First-principles data

rev-vdW-DF2 run on RhCp(CO)2 adsorbed on Rh(111) precovered with 10.2 O per nm², in-plane cell area 1.57 nm² finished: shortest Rh_ads–Rh_surf distance = 2.62 Å, shortest C-Rh distance (adsorbate C, surface Rh) = 1.96 Å, longest Rh-C bond length in the adsorbate = 2.29 Å, maximum C-C bond length within the adsorbate = 1.44 Å, d(C–O) in the adsorbate = 1.17 Å